KBrF<sub>2</sub> [R-3m]
functional: hybrid DFT (HSE06)
remark: without LO-TO splitting
ω<sub>max</sub>(Γ): 479 cm-1

ArCl2 [Ibam]
functional: hybrid DFT (HSE06)
calculated minimum vertical gap between the valence and conduction bands: 3.75 eV

zirconium chloride [Pca2<sub>1</sub>]
functional: HSE06 with spin-orbit coupling
CB-edge spin splitting Δ<sub>c</sub> from HSE06: 0.000 meV
HSE06+SOC band gap: 4.90 eV
uniaxial share of the spin texture around the valence band maximum, calculated with HSE06: 100 %
VB-edge spin splitting Δ<sub>v</sub> from HSE06: 5 meV
α<sub>R</sub> (VBM, HSE06): 0.06 eV Å
HSE06 lowest direct band gap minus fundamental band gap, both including spin–orbit coupling: 0.00 eV

Zr<sub>4</sub>PdSb [P4/nbm]
functional: the learned potential PET-MAD, at its own relaxed structure and not DFT's
volume after relaxation with a machine-learning potential only: 21.82 Å^3/atom
MLIP formation energy of the MLIP-relaxed structure: -0.606 eV atom⁻¹
distance to the convex hull for the structure optimised solely with a machine-learnt potential: 23 meV atom⁻¹